Within r2SCAN meta-GGA, scandium orthoaluminate (ScAlO3) (space group R3c) (remark: doubtful) is found to have a mean electron effective mass of 2.71 electron masses.
Within rMS-RPBEl, L12 AlPt3 is found to have a calculated band gap of 0.00 eV.
Within r²SCAN+SOC, BIn2Pt2 (space group Immm) is found to have a density of states within about 0.2 eV of the Fermi level of 0.297 states/eV per atom.
Ag3Au3Sn2 (space group P-6m2) was studied in WC, where its density of states within about 0.2 eV of the Fermi level equals 0.284 states/eV per atom.
Within HISS, Ga3GeMg6Si2 (space group C2) (-0.8% biaxial strain in the (001) plane) is found to have a calculated band gap of 0.00 eV.
Within r2SCAN meta-GGA, AgAuPtTi (space group I-4m2) is found to have a density of 14.14 g/cm³, a mean distance to the nearest neighbour of 2.819 Å, a lattice constant a of 4.049 Å, a lattice constant c of 7.847 Å and a mean distance from the Ag site to its 12 nearest neighbours of 2.834 Å.
As2La3N (space group Immm) was studied in r2SCAN meta-GGA, where its lowest optical phonon at the zone centre (negative if imaginary) equals -170.9 cm⁻¹.
Within DFT (PBEsol), BiGaO3 (space group Pcca) (-0.75% biaxial strain in the (010) plane) (remark: without LO-TO splitting) is found to have a highest zone-center phonon frequency of 708 cm⁻¹.
Within DFT (PBEsol), Li2Ca2PAs (space group P-6m2) is found to have an elastic Debye temperature of 467.5 K.
GaAlSb2 (space group P3m1) (+2% uniaxial strain along [0001]) was studied in M08-HX, where its calculated smallest direct gap equals 3.239 eV.
Within PET-OMat-S (machine-learned potential), Pb4HgS3Se2 (space group I4mm) is found to have a bulk modulus of 36 GPa.
Ca2MoO5 (space group C2) (at 6 GPa) was studied in DFT (PBEsol), where its lowest optical phonon at the zone centre (negative if imaginary) equals 155.1 cm⁻¹.
Within HSE06 hybrid DFT, SiC2N4 (space group Pn-3m) is found to have a calculated band gap of 5.57 eV.
AgYAl (space group P63/mmc) was studied in HSE06 hybrid DFT, where its volume equals 21.8 Å³ per atom.
Within HISS, Cd2SeTe (space group R3m) is found to have a calculated band gap of 1.33 eV.
Within r2SCAN meta-GGA, AgPt2Si (space group C2/m) is found to have a formation energy of -0.30 eV per atom.
Within DFT-LDA, Cd5SSe2Te2 (space group R3m) is found to have a density of states within about 0.2 eV of the Fermi level of 0.217 states/eV per atom.
Within r2SCAN meta-GGA, AsMgNaO4 (space group I-4) (remark: doubtful) is found to have a hole mass (harmonic mean over directions) of 6.056 m_e.
Within DFT (PBEsol), Pt5Ru (space group Cmmm) (remark: without LO-TO splitting) is found to have a highest zone-center phonon frequency of 201 cm⁻¹.
CaAg2La (space group Fm-3m) was studied in r2SCAN meta-GGA, where its density equals 6.230 g/cm³, its mean distance to the nearest neighbour equals 3.245 Å, its lattice constant a equals 7.494 Å and its mean distance from the Ag site to its 8 nearest neighbours equals 3.245 Å.
Within DFT (PBEsol), In2As (space group P63/mmc) is found to have a calculated band gap of 0.00 eV.
Within DFT (PBEsol), Pb3Sn3SeS5 (space group Cm) (-1.5% biaxial strain in the (100) plane) is found to have a lowest optical phonon at the zone centre (negative if imaginary) of 46.04 cm⁻¹.
MgN4SrTi2 (space group P4mm) was studied in DFT (PBEsol), where its calculated band gap equals 0.71 eV.
Au4CdSc (space group F-43m) was studied in optB88-vdW (remark: doubtful: it includes the strain energy of another functional's geometry), where its formation energy equals -0.26 eV per atom.